Simulation summary

We ran r²SCAN+U on a neutral O vacancy in Ca$_{10}$AlTi$_8$NbSi$_{10}$O$_{50}$ (P-1) (in the oxygen-rich limit) and found that its ΔE$_f$ is 5.84 eV.